Simulation summary

## layered hexagonal (held flat) Ga0.75Sc0.25N with Lu on 8.33% of the cation sites, stress-free, one quasi-random Ga32Sc12Lu4N48 cell
HSE06 on r2SCAN+rVV10 geometries results
remark: this method missed its lab check
calculated band gap (counting any defect levels): 2.62 eV